Computed values

BEEF-vdW predicts that YScSb (P4/nmm) has a near-Fermi-level density of states (DOS, window half-width ≈ 0.4 eV) of 0.876 states/eV per atom.

MACE-MPA-0 (machine-learned potential) gives TaW₄N₅ (Amm2) an E_form of -0.4 eV atom⁻¹.

r2SCAN+SOC predicts that Y₃ZnAl₂ (P4/mmm) has a volume of 23 A^3/atom.

HISS predicts that Li₆YLuP₄ (C2/m) (on the lattice of Li6YLuAs4) has a calculated min. direct gap of 1.269 eV.